C (carbon) in Fd-3m, #227, Li substitutional (LiC), spin magnetic moments of 2 and 3 μB in charge states +1 and 0, respectively; HISS (remark: the spin is unsure); configuration-coordinate difference ΔQ between the q = +1 and q = 0 equilibrium geometries: 0.38 amu^½ Å; maximum displacement of any atom between the q = +1 and q = 0 geometries: 0.09 angstrom
hydroxylated bixbyite Y2O3(111), with 3.1 bridging OH per nm², reaction O-H* + ZnEt2 → O-ZnEt* + C2H6 (first ligand exchange), 1.94 nm² cell; transition-state theory on rev-vdW-DF2//r²SCAN+rVV10 (remark: r2SCAN+rVV10 missed its lab check on barriers); log10 of the rate constant in s⁻¹ from the adsorbed state at 100 °C: 1.6; log10 of the rate constant in s⁻¹ from the adsorbed state at 200 °C: 3.9; log10 of the rate constant in s⁻¹ from the adsorbed state at 300 °C: 5.5; log10 of the rate constant in s⁻¹ from the adsorbed state at 400 °C: 6.5
organosilicate glass (SiCOH) in porous form (methyl:Si = 2:3, cell formula Si27C18O45H54), reaction Si-O + CH3OH → Si-OCH3 + H-O of one molecule with one Si-O bond, for one representative 1.62 Å Si–O bond, attacked Si coordinated by 3 O and 1 C, leaving O by 2 Si, Si–O–Si angle 139°; PBE0-D3(BJ) on r²SCAN+rVV10 geometries (remark: the same calculation in r2SCAN+rVV10 missed its lab check on reaction energies; the glass is a bond-switching model); reaction energy ΔE referenced to the isolated molecule and the bare glass, negative if favorable: 0.14 eV
Q³ α-cristobalite SiO2(101) surface (4.9 SiOH nm⁻²), band of the Si-O stretch of O bonded to Si and Zn (mixed with the Zn-O stretch of O bonded to Si and Zn; one mode per cell) at the reacting site before the step Zn-O-H* + HfCl4 → Zn-O-HfCl3* + HCl (earlier: ZnMe2 binds at O-H and loses Me as CH4, then H2O replaces the grafted group's Me with OH, releasing CH4), 1.6 nm² supercell; PBEsol (remark: not checked against measurements); infrared intensity per cell for polarization perpendicular to the surface: 140 km/mol
zinc-blende ZnSe in F-43m, N on Se's site next to a vacancy of Se, charge +1, atom: N with 4 Zn at 1.91 to 1.99 Å, part of the defect; HSE06 ΔSCF on r²SCAN geometries (remark: such values missed their lab check); N 1s core-level binding energy shift relative to substitutional N on the Se site in charge state -1: 0.75 eV
amorphous In-Ga oxide (In:Ga = 1:1), In atom (bonded to 6 O at 2.17 to 2.30 Å), defect-free, quenched sample 8; r2SCAN (remark: such values missed their lab check, which had only other elements; a learned potential made the glass); QCC C_Q for In-115: -193 MHz; quadrupolar asymmetry parameter ηQ: 0.47
the aqueous cleavage of the W-O bond of WO2(OH)-OWO2OH (a cluster model of WO3) by HF2⁻, 1 further explicit water, etchant at 1 mol/L, a path on which the metal first binds the new group; ωB97M-V/C-PCM//B3LYP-D4 (remark: this method missed its lab check; the change with temperature is unreliable; the metal has fewer neighbors than in many solids, so may react far more easily than its film; the metal may hold too few waters; with so few waters the barrier may be far off; ωB97M-V's barriers on metals are below measured ones; forms with a further bridge, which can be much lower, were left out); log10 of the per-bond transition state theory rate in s⁻¹ at 80 °C in 1 M etchant: 6.3
wurtzite AlN in P63mc, Ni on Al's site, charge -2, spin 1/2, about Cs symmetry, nucleus: Ni with 4 N at 2.06 to 2.18 Å, part of the defect and with the most spin; PBEsol on HSE06 geometries (remark: not checked against measurements); CQ(⁶¹Ni): 75.4 MHz
regular Si-O bond near the interface of HfO2/nitrided SiO2 on Si(001), 1.4 Å into the amorphous SiO2 from interface 2, the first interface of SiO2 with HfO2, total charge 0, reaction: Si-O + H2O → Si-OH + H-O; HSE06 (remark: one path at one site in one model; the reactants have a lower arrangement; not checked against measurements); barrier for the forward reaction: 1.04 eV; total-energy change from initial to final state: 0.62 eV
a-GaZnO (Ga:Zn = 2:1), O atom (bonded to 2 Ga and 1 Zn; 2.20 Å from the defect) at interstitial H (charge -1; as a hydroxyl; nearest metals Ga at 2.4 Å, Zn at 2.7 Å, Ga at 2.7 Å, Ga at 3.0 Å and Zn at 3.1 Å); r2SCAN (remark: not checked against measurements; a learned potential made the glass; metals trap two of the electrons; without the cell's charged background, about 0.2 eV higher per unit of positive charge; with the core hole its sign may differ); initial-state ΔBE(O 1s) vs. the O mean in the defect-free film: 0.51 eV; defect-induced initial-state shift in the O 1s binding energy of the same atom: 0.40 eV
reaction Si2Cl6* → 2 SiCl3* on Ni-terminated δ-Ni2Si(100) (axes b < a < c) precovered with 13.4 Si per nm², 1.05 nm² surface supercell; harmonic transition-state theory on rev-vdW-DF2 (remark: this method missed its lab check on clean surfaces' barriers; the surface itself rearranges; a lower path, on which other bonds change too, may exist; only an estimate, as no saddle converged); lg(k_rev/s⁻¹) at 300 °C, site-normalised, unit coverages: -8.5
Mo in Im-3m, randomly placed V atoms on Mo sites, 25.0 per 100 lattice sites; r²SCAN on PBEsol geometries; approx. Mo share of PDOS(EF): 69 %; approx. V share of PDOS(EF): 31 %
prereaction complex for the addition WOF4(g) + HCOOH(g) → W(HCOO)(OH)F4(g), spin singlet; ωB97M-V//ωB97X-D3(BJ) (remark: not checked against measurements); ΔH_298 with respect to the isolated reactants: -56.9 kJ/mol
amorphous Si44O66 cell representing SiOₓ at x = 1.5, reaction Si-O + HCl → Si-Cl + H-O of one molecule with one Si-O bond, a single 1.63 Å bond, picked for its low product energy, between the attacked Si (bound to 4 O) and the leaving O (bound to 2 Si, bond angle 153°); r²SCAN+rVV10 (remark: this method missed its lab check on reaction energies; the glass is a bond-switching model); Gibbs energy of reaction ΔrG (25 °C, all partial pressures 1 bar): 0.33 eV; Gibbs energy of reaction ΔrG (400 °C, all partial pressures 1 bar): 0.90 eV; Gibbs energy of reaction ΔrG (900 °C, all partial pressures 1 bar): 1.63 eV
TiSi2 (titanium disilicide) in Cmcm, #63, He interstitial (He_i), in equilibrium with helium at 1 bar, assuming no compound precipitates; PBEsol on rescaled r²SCAN geometries (remark: not checked against measurements); common logarithm of the equilibrium He-to-host atom ratio in solid solution at 100 °C: -59.7; common logarithm of the equilibrium He-to-host atom ratio in solid solution at 400 °C: -36.3; common logarithm of the equilibrium He-to-host atom ratio in solid solution at 800 °C: -25.4
InGaZnO4 (IGZO) in P2/m, #10, N-N pair (NO–NO), Ga and Zn ordered in rows, charge -1, spin 1/2, on the O site with 2 Ga and 2 Zn at a mean 2.03 Å and the O site with 2 Ga and 2 Zn at a mean 2.03 Å, about C1 symmetry, nucleus: N with 2 Ga at 1.86 to 1.87 Å and 2 Zn at 1.94 to 2.07 Å, part of the defect, 3.32 Å from the atom with the most spin; HSE06; smallest-magnitude principal value of the ¹⁴N hyperfine tensor: 0.17 MHz; ¹⁴N principal hyperfine coupling constant (middle by magnitude): -0.59 MHz; largest-magnitude principal value of the ¹⁴N hyperfine tensor: -0.70 MHz; core contribution to A_iso(¹⁴N): -0.19 MHz
individual Mn adatom at the Pt(111) B-step with triangular microfacets; transition-state theory on r²SCAN+rVV10 with PBEsol's prefactor (remark: this method missed its lab check on barriers; the slab's magnetism may be an artefact; only a scale, as the barrier is under 3 kT); terrace hopping rate per path at 400 °C: 1.4e+11 s⁻¹
GaN (gallium nitride), As interstitial (As_i), BTE-RTA, T = 300 K, q = +3, n_def = 1e20 cm⁻³, carrier-phonon scattering not included; PBEsol (partly with r²SCAN force constants) + T-matrix and Boltzmann transport (remark: the same calculation in r2SCAN missed its lab check on dopants that give free carriers; the defect's scattering is probably a little low; rough, as an atom is too loosely held to be harmonic); phonon frequency at 50% cumulative lattice thermal conductivity: 1.8 THz; phonon MFP Λ at κ_cum/κL = 50%: 590 nm
3C-silicon carbide in F-43m, #216, P-B pair (PSi–BC), 3C polytype, charge +1, spin 1/2, about Cs symmetry, nucleus: C with 4 Si at 1.88 to 1.91 Å, 3.07 Å from the atom with the most spin, mean of 2 alike; HSE06 (remark: probably depends on the cell's size); carbon-13 contact hyperfine coupling: 16.8 MHz; ¹³C anisotropic hyperfine parameter b (A∥ = a + 2b): 9.27 MHz; site spin magnetisation (Voronoi-cell integration): 0.086 electrons; s-orbital spin population in the atom's PAW sphere: 0.004 electrons; net p-electron spin within the atom's projector augmented-wave sphere: 0.051 electrons
m-HfO2(001) between two TaN(001) contacts, O atom (bonded to 2 Hf at 2.00 to 2.20 Å and 1 Ta at 2.02 Å; 3.7 Å from the defect's centre; 1.8 Å into the monoclinic HfO2(001) from the electrode's outer plane) at Al on Hf's site (3.2 Å into the monoclinic HfO2(001) from the electrode's outer plane) in a stack; LAK ΔSCF on r²SCAN geometries (remark: atoms' shifts narrowly missed their lab check; one small model of the interface; the stack has a lower, rebuilt form; includes a wider rearrangement of the stack; atoms move off their sites; the oxide's binding energies are probably too high); O 1s BE (vs. EF, calibrated to one measured line): 531.05 eV
amorphous oxide with a metal composition of In:Ga:Zn = 5:1:3, In atom (bonded to 6 O at 2.07 to 2.64 Å), undefected host, quenched structure no. 6; HSE06 on r²SCAN geometries (remark: such values missed their lab check, which had only other elements; a learned potential made the glass); QCC C_Q for In-115: 245 MHz
gaseous Al(OH)2, name: dihydroxoaluminium; binary-encounter-Bethe (BEB) theory on G0W0 levels//ωB97X-D3(BJ) (remark: not checked against measurements); total ionization cross section at an incident electron energy of 70 eV: 7.01 Å²; total ionization cross section at an incident electron energy of 100 eV: 6.92 Å²; total ionization cross section at an incident electron energy of 200 eV: 5.64 Å²; total ionization cross section at an incident electron energy of 500 eV: 3.40 Å²; total ionization cross section at an incident electron energy of 1000 eV: 2.08 Å²
amorphous In-Ga-Zn oxide (In:Ga:Zn = 1:2:1), Ga atom (neighbours O at 1.86, 1.89, 1.98 and 2.07 Å; H at 1.65 Å; nearest metal Zn at 3.01 Å; 1.65 Å from the defect) at an O vacancy with one H 3.3 Å away (charge -1; as H on metal; the missing O was bonded to 2 Ga and 1 Zn; the metals nearest to the vacant site are In at 1.5 Å, Ga at 1.8 Å, Zn at 2.1 Å, In at 3.2 Å and Ga at 3.3 Å); r2SCAN (remark: not checked against measurements; a learned potential made the glass; metals trap two of the electrons, and in HSE06 such forms are almost never as stable as charge +1; without the cell's charged background, about 0.2 eV higher per unit of positive charge; with the core hole its sign may differ); initial-state ΔBE(Ga 1s) vs. the Ga mean in the defect-free film: -0.04 eV; defect-induced initial-state shift in the Ga 1s binding energy of the same atom: -0.12 eV
SiF adsorbed on the silicon-terminated (112) face of tetragonal WSi2 already covered with 4.8 chlorine atoms per square nanometer, 1.24 nm² surface supercell; rev-vdW-DF2 (remark: this method missed its lab check on clean surfaces; the surface itself rearranges); ΔE_ads relative to the clean surface (positive = weaker adsorption): -0.14 eV
amorphous SiOₓ with x = 1.75 (modelled as Si40O70), reaction Si-O + HBr → Si-Br + H-O of one molecule with one Si-O bond, mean over 3 typical bonds; rev-vdW-DF2 on r²SCAN+rVV10 geometries (remark: the same calculation in r2SCAN+rVV10 missed its lab check on reaction energies; the glass is a bond-switching model; at some sites the attacked bond doesn't fully break); reaction energy ΔE referenced to the isolated molecule and the bare glass, negative if favorable: 1.24 eV
amorphous In-Ga-Zn oxide (In:Ga:Zn = 2:1:3), In atom (bonded to 5 O; to 6 O without the defect; 2.35 Å from the defect) at an O vacancy holding one H (charge -1; as H on metal; the missing O was bonded to 2 In and 1 Ga; nearest metals Ga at 2.0 Å, In at 2.4 Å, In at 2.4 Å, Zn at 3.1 Å and Ga at 3.1 Å); r2SCAN (remark: such values missed their lab check, which had only other elements; a learned potential made the glass; it may ionize in a larger cell; metals trap two of the electrons, and in HSE06 such forms are almost never as stable as charge +1; includes a lasting rearrangement of the glass); QCC C_Q for In-115: -225 MHz; quadrupolar asymmetry parameter ηQ: 0.17
Ga3AlP4 in P-43m, Ta on Al's site, an ordered alloy; r²SCAN with HSE06 band edges (remark: spin-orbit coupling matters here, and is left out; less sure for a partly filled d or f shell; a charge may not be stable); transition level ε(-/0) measured from the VBM: 2.22 eV; transition level ε(-/0) measured down from the CBM: 0.07 eV
a-InGaO (In:Ga = 1:5), Ga atom (bonded to 5 O; 4.00 Å from the defect) at interstitial H (charge -1; as H on metal; nearest metals Ga at 1.6 Å, Ga at 2.1 Å, In at 2.9 Å, Ga at 3.0 Å and Ga at 3.0 Å); r2SCAN (remark: not checked against measurements; a learned potential made the glass; usually not the lowest form at this charge; without the cell's charged background, about 0.2 eV higher per unit of positive charge; with the core hole its sign may differ); initial-state ΔBE(Ga 1s) vs. the Ga mean in the defect-free film: -0.02 eV; defect-induced initial-state shift in the Ga 1s binding energy of the same atom: -0.10 eV
interstitial O near the interface of amorphous HfO2 on monolayer MoS2, 5.5 Å into the amorphous HfO2 from interface 1, bonded to 1 Hf + 1 O at charge +1, bonded to 3 Hf at charge -2; HSE06+D3(BJ) (remark: one site in one model; the defect moves or rebonds away from this site; its depth differs with its charge; this method missed its lab check); A_iso(17O) of the atom with the highest spin population, q = -1: -61.7 MHz
the gas-phase abstraction SiH3N(CH3)2 + NH2 → SiH3N(CH2)(CH3) + NH3; PW6B95-D3(BJ)//ωB97X-D3(BJ); heat of reaction ΔH at 298 K: -67.9 kJ/mol
yttrium-doped tetragonal HfO2 (space group P42/nmc) with Y on 12.5% of its cation sites and compensating vacancies on 3.12% of its O sites, in-plane lattice fixed to the polar phase's (001) plane at 0% biaxial strain, most stable orientation of this phase, one Hf28Y4O62 special quasirandom structure; r²SCAN+rVV10 (remark: this method missed its lab check; the tetragonal cell is distorted, and is tetragonal only on average); energy difference from the polar Pca2_1 film, E − E_film(Pca2_1): 8.8 meV per formula unit
an extra He atom in amorphous Ti42Si8N50, in one cell, at the most stable site, with nearby atoms Ti 2.34, N 2.48, N 2.56, N 2.57, Ti 2.57, N 2.69 Å away, without zero-point energy; PBEsol on rescaled r²SCAN geometries (remark: not checked against measurements; a learned potential made the glass); insertion energy at the most favourable site per atom, with respect to He gas: 0.43 eV